First-principles data

## amorphous indium gallium zinc oxide with an atomic ratio of In:Ga:Zn = 2:1:2, O atom (neighbours Ga at 1.89 Å (which has 5 O), Ga at 1.92 Å (5 O), In at 2.17 Å (5 O)), no defects, quench #6, broadening = 1 eV, energy calibrated to expt. ZnO peak
LAK with a full core hole on r²SCAN geometries results
remark: not checked against measurements; a learned potential made the glass
absolute height of the 1st of 3 peaks in the oxygen K-edge absorption spectrum: 1.00 Mb
O K-edge XAS peak cross-section (peak 2 of 3): 0.69 Mb
photoabsorption cross-section σ at the 3rd of 3 O K-edge peaks: 0.45 Mb

## amorphous Ga-Zn oxide (Ga:Zn = 5:1), O atom (of a hydroxyl; neighbours Ga at 1.86 Å (which has 5 O), Ga at 1.94 Å (5 O); H at 0.997 Å; 1.0 Å from the defect) at interstitial H (charge +1; as a hydroxyl; nearest metals Ga at 2.3 Å, Ga at 2.3 Å, Ga at 2.5 Å, Ga at 3.3 Å and Ga at 3.3 Å), 1 eV broadening, energy scale calibrated to ZnO's measured peak
r²SCAN with half a core hole results
remark: not checked against measurements; a learned potential made the glass
absolute height of the 1st of 3 peaks in the oxygen K-edge absorption spectrum: 0.90 Mb
O K-edge XAS peak cross-section (peak 2 of 3): 1.36 Mb
photoabsorption cross-section σ at the 3rd of 3 O K-edge peaks: 0.58 Mb

## InGaZnO4 (amorphous, low density, 4.75 g/cm³), O atom (neighbours Zn at 1.89 Å (which has 4 O), Zn at 2.01 Å (4 O), In at 2.07 Å (5 O)), no defects, quench #7, broadening = 1 eV, energy calibrated to expt. ZnO peak
LAK with a full core hole on r²SCAN geometries results
remark: not checked against measurements; a learned potential made the glass
absolute height of the 1st of 2 peaks in the oxygen K-edge absorption spectrum: 0.90 Mb
O K-edge XAS peak cross-section (peak 2 of 2): 0.53 Mb

## amorphous indium gallium zinc oxide with an atomic ratio of In:Ga:Zn = 2:1:3, O atom (of a hydroxyl; neighbours Zn at 1.98 Å (which has 4 O), Zn at 2.00 Å (4 O), Zn at 2.09 Å (4 O); H at 1.022 Å; 1.02 Å from the defect) at interstitial H (charge +1; as a hydroxyl; nearest metals Zn at 2.3 Å, Zn at 2.3 Å, Zn at 2.7 Å, Zn at 2.7 Å and Ga at 2.8 Å), spectral broadening 1 eV, measured ZnO peak used as the energy calibration standard
r²SCAN with a full core hole results
remark: not checked against measurements; a learned potential made the glass
absolute height of the 1st of 2 peaks in the oxygen K-edge absorption spectrum: 1.11 Mb
O K-edge XAS peak cross-section (peak 2 of 2): 1.21 Mb

## non-crystalline Ga-Zn oxide of metal composition Ga:Zn = 1:2, O atom (neighbours Zn at 1.85 Å (which has 3 O), Ga at 1.87 Å (4 O), Ga at 1.91 Å (4 O); 1.99 Å from the defect) at an O vacancy (charge +2; the missing O was bonded to 1 Ga and 2 Zn; nearest metals Zn at 1.8 Å, Ga at 1.9 Å, Zn at 2.2 Å, Ga at 3.1 Å and Zn at 3.4 Å), spectral broadening 1 eV, measured ZnO peak used as the energy calibration standard
r²SCAN with a full core hole results
remark: not checked against measurements; a learned potential made the glass; includes a lasting rearrangement of the glass
absolute height of the 1st of 2 peaks in the oxygen K-edge absorption spectrum: 0.93 Mb
O K-edge XAS peak cross-section (peak 2 of 2): 1.02 Mb

## non-crystalline In-Ga oxide of metal composition In:Ga = 2:1, O atom (neighbours Ga at 1.92 Å (which has 6 O), Ga at 1.97 Å (5 O), In at 2.06 Å (5 O); 2.52 Å from the defect) at an O vacancy (charge 0; the missing O was bonded to 2 In and 1 Ga; nearest metals Ga at 1.5 Å, In at 1.9 Å, In at 2.4 Å, In at 3.2 Å and Ga at 3.3 Å), spectral broadening 1 eV, measured ZnO peak used as the energy calibration standard
r²SCAN with a full core hole results
remark: not checked against measurements; a learned potential made the glass
absolute height of the 1st of 3 peaks in the oxygen K-edge absorption spectrum: 0.95 Mb
O K-edge XAS peak cross-section (peak 2 of 3): 0.71 Mb
photoabsorption cross-section σ at the 3rd of 3 O K-edge peaks: 0.83 Mb

## non-crystalline In-Zn oxide of metal composition In:Zn = 1:5, O atom (neighbours Zn at 2.00 Å (which has 5 O), Zn at 2.01 Å (4 O), In at 2.03 Å (4 O), Zn at 2.08 Å (4 O)), no defects, quench #6, broadening = 1 eV, energy calibrated to expt. ZnO peak
r²SCAN with a full core hole results
remark: not checked against measurements; a learned potential made the glass
absolute height of the 1st of 4 peaks in the oxygen K-edge absorption spectrum: 0.88 Mb
O K-edge XAS peak cross-section (peak 2 of 4): 0.78 Mb
photoabsorption cross-section σ at the 3rd of 4 O K-edge peaks: 0.49 Mb
absolute height of the 4th of 4 oxygen K-edge XAS peaks: 0.49 Mb

## non-crystalline In-Ga oxide of metal composition In:Ga = 1:2, O atom (neighbours Ga at 1.85 Å (which has 4 O), In at 2.10 Å (5 O), In at 2.16 Å (5 O)), no defects, quench #5, broadening = 1 eV, energy calibrated to expt. ZnO peak
LAK with a full core hole on r²SCAN geometries results
remark: not checked against measurements; a learned potential made the glass
absolute height of the 1st of 3 peaks in the oxygen K-edge absorption spectrum: 1.25 Mb
O K-edge XAS peak cross-section (peak 2 of 3): 0.87 Mb
photoabsorption cross-section σ at the 3rd of 3 O K-edge peaks: 0.39 Mb

## amorphous indium gallium zinc oxide with an atomic ratio of In:Ga:Zn = 5:1:6, O atom (neighbours In at 2.06 Å (which has 6 O), In at 2.08 Å (5 O), In at 2.14 Å (6 O); 3.62 Å from the defect) at an O vacancy (charge 0; the missing O was bonded to 4 Zn; nearest metals Zn at 1.5 Å, Zn at 1.6 Å, Zn at 1.7 Å, Zn at 2.9 Å and Zn at 3.2 Å), spectral broadening 1 eV, measured ZnO peak used as the energy calibration standard
r²SCAN with half a core hole results
remark: not checked against measurements; a learned potential made the glass
absolute height of the 1st of 2 peaks in the oxygen K-edge absorption spectrum: 1.25 Mb
O K-edge XAS peak cross-section (peak 2 of 2): 0.90 Mb

## amorphous Ga-Zn oxide (Ga:Zn = 1:5), O atom (neighbours Zn at 1.96 Å (which has 4 O), Zn at 1.97 Å (4 O), Zn at 1.97 Å (4 O), Zn at 2.00 Å (4 O)), defect-free, quenched sample 7, rearranged to a lower form, 1 eV broadening, energy scale calibrated to ZnO's measured peak
LAK with a full core hole on r²SCAN geometries results
remark: not checked against measurements; a learned potential made the glass
absolute height of the 1st of 3 peaks in the oxygen K-edge absorption spectrum: 0.95 Mb
O K-edge XAS peak cross-section (peak 2 of 3): 0.95 Mb
photoabsorption cross-section σ at the 3rd of 3 O K-edge peaks: 0.53 Mb

## non-crystalline In-Zn oxide of metal composition In:Zn = 5:1, O atom (neighbours Zn at 2.02 Å (which has 4 O), In at 2.09 Å (6 O), In at 2.21 Å (6 O), In at 2.29 Å (6 O)), no defects, quench #6, broadening = 1 eV, energy calibrated to expt. ZnO peak
LAK with a full core hole on r²SCAN geometries results
remark: not checked against measurements; a learned potential made the glass
absolute height of the 1st of 2 peaks in the oxygen K-edge absorption spectrum: 1.09 Mb
O K-edge XAS peak cross-section (peak 2 of 2): 0.93 Mb

## non-crystalline In-Ga oxide of metal composition In:Ga = 1:1, O atom (neighbours Ga at 1.90 Å (which has 4 O), In at 2.11 Å (5 O), In at 2.22 Å (6 O), Ga at 2.34 Å (6 O)), no defects, quench #6, broadening = 1 eV, energy calibrated to expt. ZnO peak
LAK with a full core hole on r²SCAN geometries results
remark: not checked against measurements; a learned potential made the glass
absolute height of the 1st of 4 peaks in the oxygen K-edge absorption spectrum: 1.04 Mb
O K-edge XAS peak cross-section (peak 2 of 4): 0.74 Mb
photoabsorption cross-section σ at the 3rd of 4 O K-edge peaks: 0.68 Mb
absolute height of the 4th of 4 oxygen K-edge XAS peaks: 0.39 Mb

## non-crystalline In-Ga oxide of metal composition In:Ga = 1:5, O atom (neighbours Ga at 1.88 Å (which has 5 O), Ga at 1.91 Å (5 O), In at 2.14 Å (4 O)), no defects, quench #7, broadening = 1 eV, energy calibrated to expt. ZnO peak
LAK with a full core hole on r²SCAN geometries results
remark: not checked against measurements; a learned potential made the glass
absolute height of the 1st of 3 peaks in the oxygen K-edge absorption spectrum: 1.36 Mb
O K-edge XAS peak cross-section (peak 2 of 3): 0.46 Mb
photoabsorption cross-section σ at the 3rd of 3 O K-edge peaks: 0.42 Mb